Computed values

ωB97M-V/SMD//B3LYP-D4 with no outer waters gives [Co(C2H7O7P2)(H2O)4]⁺(aq) (octahedral, quartet, ligand bound by 2 phosphoryl O, protonated at alcohol O and phosphoryl O ×3; ligand, in any protonation state: 1-hydroxyethane-1,1-diphosphonate) an E_HOMO of -10.192 eV, an E_LUMO (possibly a diffuse state) of 0.455 eV, an implicit-solvent free energy of solvation of -406.8 kJ/mol and a total dipole moment (COM origin) of 18.98 D.
PW6B95-D3(BJ)//ωB97X-D3(BJ) gives the gas-phase formation of Zn(SiHCl2)Cl and HCl from ZnCl2 and SiH2Cl2 by silylation (remark: not checked against measurements) a ΔH‡(298 K) relative to separated reactants on the singlet surface of 162.9 kJ/mol.
r2SCAN on HSE06 geometries predicts that the Ni_Zn defect in ZnO (zinc oxide) (charge state +1, total spin 3/2, approximate point group C3v) has a net unpaired spin on all nickel atoms combined of 1.98 electrons, a net unpaired spin on all oxygen atoms combined of 0.94 electrons and a net unpaired spin on all zinc atoms combined of 0.08 electrons.
r2SCAN ΔSCF on r2SCAN+rVV10 geometries predicts that a surface Mg atom (bonded to 5 O, and to N of the adsorbate; 0.1 Å above the adsorbate-free surface's top heavy atom) beside intact adsorbed HNMe2 on bare MgO(100) surface (adsorbed at an areal density of 0.71/nm²) (remark: its calibration, in a metal, may not carry over) has a binding energy E_b of the magnesium 2p3/2 level with respect to the vacuum level of the surface without adsorbates (calibrated to one measured line) of 53.51 eV.
LAK on r2SCAN geometries predicts that beta-Ga2O3 (C2/m) containing 3.2×10²¹ zirconium atoms per cubic centimeter in place of 8.33% of its gallium atoms (periodically repeated neutral dopants, site with 6 O neighbors, r2SCAN lattice constants of the pristine host, no SOC) (remark: the same calculation in HSE06 missed its lab check) has a calculated energy gap change of the dopant-free host with an equal number of excess electrons in a homogeneous neutralizing background of -0.023 eV, an increase in the optical gap ΔE_g,opt (undoped host, equal electron density in jellium) of 1.880 eV, a Drude effective mass of the pure host with as many conduction electrons on a homogeneous positive background of 0.585 m_e and a bare plasma energy of the jellium-doped host at the same electron density of 2.73 eV.
HSE06 hybrid DFT predicts that an adatom of In on free-standing monolayer 1T-PtSe2 (remark: such sites, shapes and spins missed their lab check) has a height of indium above the surface atomic plane of the 2D layer (charge state 0) of 2.24 Å, a q_Bader(In), charge state 0 of 0.64 e, a d_min(In–Se) in charge state -1 of 2.90 Å, a height of indium above the surface atomic plane of the 2D layer (charge state -1) of 2.20 Å and a q_Bader(In), charge state -1 of 0.55 e.
r2SCAN-D4/SMD//B3LYP-D4 gives the splitting of the Ge-Ge bond by HF under aqueous conditions in the GeH(GeH3)(OH)-GeH3 cluster representing germanium (with 3 extra water molecules treated explicitly, 1 mol L⁻¹ etchant, direct pathway involving no adduct) (remark: this method missed its lab check; ωB97M-V's barriers for Ge and SiGe are far above those from measured etch rates) a Δ‡G at 25 °C (greatest increase from the reactants or any preceding local minimum) of 127.7 kJ/mol and a log10 k (Eyring, per bond, k in s⁻¹, 25 °C, 1 M etchant) of -9.6.
PBEsol (partly with r2SCAN force constants) + T-matrix and Boltzmann transport gives the Cl_O defect in bixbyite In2O3 (q = +1, n_def = 1 × 10²⁰ cm⁻³, no scattering by free carriers) (remark: the same calculation in r2SCAN missed its lab check on dopants that give free carriers; the defect's scattering is probably a little low) a phonon heat conductivity at a temperature of 200 K of 18.5 W/(m K), a phonon heat conductivity at a temperature of 400 K of 8.51 W/(m K) and a phonon heat conductivity at a temperature of 600 K of 5.78 W/(m K).
PBEsol + Landauer transport gives the hcp Ru(0001)/CsCl-type NiAl(110) interface (stack given from the bottom up, 11/6 in-plane cell matching, maximum strain 1.7%, parallel close-packed rows) (remark: the same calculation in r2SCAN missed its lab check on sharp joins of pure metals; an idealized interface) a specific resistance (resistance × area) of 1.31 fΩ m², a mean reflection coefficient for electrons arriving from the bottom Ru layer of 71.6 %, an average reflection probability of electrons arriving from the overlying NiAl of 54.1 % and a G/A (Landauer) of 0.4780 ×10¹⁵ S/m².
r2SCAN+rVV10 gives the reaction Sr-O + H2O → Sr-OH + H-O of one molecule with one Sr-O bond in vitreous SrTiO3 (at one 2.65 Å bond picked as typical, with the attacked Sr bonded to 7 O, and the leaving O to 1 Ti and 3 Sr at angles of 101°, 116° and 125° to the bond, at the transition state) (remark: a learned potential made the glass; other bonds change too; a higher saddle may lie on the way) a net atomic charge on the attacked Sr (Bader) of 1.64 e, an AIM charge on the departing oxygen atom of -1.34 e, a q_Bader(O of the molecule) of -1.36 e and a net atomic charge of the transferred H from Bader analysis of 0.62 e.
DFT-LDA gives the 8-formula-unit anatase TiO2 supercell with 1 Hf substituted for Ti (sp. gr. P-42m, zero applied stress, in the ideal anatase basis with b ≥ a) (remark: the same calculation in PBEsol on the r2SCAN+rVV10 structure missed its lab check) an optical relative permittivity parallel to a of 6.53, a bb component of the electronic dielectric tensor of 6.53 and an ε^∞_cc of 5.91.
r2SCAN meta-GGA predicts that the W_In defect in InGaZnO4 (indium gallium zinc oxide) [P2/m] (ordered-cation cell, In site, coordination number 6 (O), d_avg = 2.19 Å, M = 1 μB (q = +2), M = 2 μB (q = +1)) (remark: one charge would lose its carrier to a band; such energies were too low in their lab check) has a vertical optical transition energy for electron ionization at q = +1 of 0.81 eV and a vertical emission energy for radiative hole capture at charge state +1 of 0.98 eV.